When trigonal Ca2Mn2AsCl5 (space group P-3m1, No. 164) is calculated with r2SCAN+U+rVV10, the enthalpy of formation is -1.86 eV per atom.

When hexagonal TbAuCd (space group P-62m, No. 189) is calculated with DFT-PBE, the enthalpy of formation is -0.68 eV per atom.

When orthorhombic Li5Co3O8 (space group F222, No. 22) is calculated with r2SCAN+U, the enthalpy of formation is -1.65 eV per atom.

We ran DFT (r2SCAN) on orthorhombic ScHfGe2 (space group Amm2, No. 38) and found that its enthalpy of formation is -0.79 eV per atom.